ZnO (zinc oxide), substitutional Pt impurity at the Zn site, neutral, Pt in an off-centre configuration, 2 unpaired electrons; DFT-HSE06; shortest Pt–O distance among the neighbors of Pt and of its initial site 2.07 Å; k$_{stretch}$(Pt–O) for the O closest to Pt among those adjacent to it or to its initial site 7.2 eV/Å²; distance r(Pt–O) to the 2nd nearest of the O atoms adjacent to Pt or to its site before relaxation 2.09 Å; Pt–O stretching force constant for the 2nd nearest O atom among the neighbors of Pt and of its initial site 7.2 eV/Å²; Pt–O distance (3rd to 4th nearest O among the neighbors of Pt and of its initial site) 2.22 Å; Pt–O stretching force constant for the 3rd to 4th nearest O among the neighbors of Pt and of its initial site 5.2 eV/Å²